Simulation summary

HSE06 hybrid DFT predicts that the (100) face of Ba2InO3Br (P4/nmm) (t_film = 6.4 Å) has a computed direct band gap of 2.488 eV. GAM gives a neutral As monovacancy (site 1 of 2) in Ga3N2As (P3m1) (36-atom host supercell) a near-Fermi-level density of states (DOS, window half-width ≈ 0.4 eV) of 0.067 states/eV per atom. HSE06+D3(BJ) predicts that a 2D sheet of Hf2PSe2 (R-3m) (layer number N = 1) (remark: doubtful) has a work function of 5.18 eV. HSE06 hybrid DFT gives the (100) surface of WZnAl2 (I-4m2) (3.7 Å film) a computed VBM–CBM gap of 0.00 eV. PET-OMAD-S (machine-learned potential) gives substitutional Ag on the Au site (site 2 of 5) in Au14ZnIn (P4/mmm) (site fraction 1/28) a substitutional energy of -0.16 eV. MACE-MPA-0 (machine-learned potential) predicts that the (10-10) surface of Zr6Al2P (P-62m) (19.5 Å film) has a surface energy per unit area of 1.70 J m⁻². DFT (PBEsol) predicts that substitutional Mn on the Co site in CoPt7 (Fm-3m) (site fraction 1/4) has a substitutional energy of -0.91 eV. HSE06 hybrid DFT gives substitutional Y on the Ba site (site 1 of 2) in barium metatitanate (C222_1) (site fraction 1/6) (remark: doubtful: it includes the strain energy of another functional's geometry) a substitutional energy of 0.22 eV. HSEsol predicts that ZrPdGe (P2_1/m) has a near-Fermi-level density of states (DOS, window half-width ≈ 0.4 eV) of 0.234 states/eV per atom. rVV10 gives a neutral Se interstitial in ZrReSe4 (P-1) (pure-element reservoirs, 36-atom supercell) an E_f of 1.63 eV. HISS gives substitutional W on the Hf site (8-fold site) in Hf5Ge3 (P6_3/mcm) (site fraction 1/20) a near-Fermi-level density of states (DOS, window half-width ≈ 0.4 eV) of 0.369 states/eV per atom. r2SCAN+rVV10 predicts that the (010) face of Pb2FeBiO6 (C2/m) (t_film = 5.7 Å) (remark: not the ground state) has a magnetization M of 0.30 μB/atom.